{"compound": "Cd₂HgS₂Te", "space_group": "I4̄m2", "method": "AK13", "electron effective mass m* [m₀]": 0.19}